Simulation summary

crystal	space group	theory	bulk modulus [GPa]
Ti₃Zn₂N	P4₁32	r2SCAN+rVV10	159